formula & method & remark & adsorption energy of the atom from vacuum, after it has incorporated into or reconstructed the surface [eV] \\
\hline
a single Co adatom on Cu(100) with Sn in a quarter of its top layer & r2SCAN+rVV10 & this method missed its lab check on metal adatoms; the added element's arrangement is assumed; one such structure, met by chance & -3.846 \\